Computed values

Task: estimate the PBEsol result for intermetallic V2RuNiSn2 (I-42d) (using the Ta2RuNiSn2 cell parameters).
Answer: lowest optical phonon at the zone centre (negative if imaginary) 68.99 cm⁻¹

Task: estimate the HSE06 result for SnGe8C3 (Pmm2).
Answer: density of states within about 0.4 eV of the Fermi level 0.121 states/eV per atom